| crystal | symmetry | functional | reflectance (λ = 450 nm) [%] | reflectance (λ = 550 nm) [%] | reflectance (λ = 633 nm) [%] | reflectance (λ = 650 nm) [%] |
|---|---|---|---|---|---|---|
| InLa2NY | P4/mmm, No. 123 | r2SCAN+rVV10 | 43 | 52 | 53 | 54 |